DFT-r2SCAN predicts that S₃Sr₂Y (P-3m1) has a lattice constant a of 4.103 Å and a lattice constant c of 10.26 Å. DFT-r2SCAN gives the Al_Zn defect (site 4 of 6) in MgS₂Se₂Zn₃ (P3m1) (substitution level 1/18) a lattice constant a of 3.977 Å, a lattice constant c of 25.83 Å, a mean distance from the doped site to its 4 nearest neighbours of 2.376 Å and a change in volume per atom of 0.898 %. DFT-r2SCAN predicts that HfPdAu2 (Pmmn) has a lattice constant a of 4.798 Å, a lattice constant b of 5.729 Å and a lattice constant c of 5.016 Å. DFT-PBEsol gives a slab model of the (100) surface of BaInP (~8 Å thick, indexed on the ordered crystal's axes) a lattice constant a of 4.953 Å, a lattice constant b of 9.322 Å, a mean distance to the nearest neighbour of 2.666 Å and a height between the outermost atoms of 5.795 Å.